Computed values

formula; space group; case; theory; workfunction [eV]
Au3V; P4/nmm; (100) surface, 6.2-Å-thick slab; LDA; 4.91